baddeleyite-type HfO₂, selenium at the oxygen position, charge -1, spin 1/2, on the O site with 3 Hf at a mean 2.08 Å, about C1 symmetry, nucleus: Hf with 7 O at 2.05 to 2.24 Å, 3.48 Å from the atom with the most spin by HSE (remark: hardly checked against measurements for such a metal; the orbital term is left out, and may be large; the isotropic part lacks core polarization) => ¹⁷⁷Hf Fermi contact hyperfine interaction 8.05 MHz, ¹⁷⁷Hf anisotropic hyperfine parameter b (A∥ = a + 2b) -0.33 MHz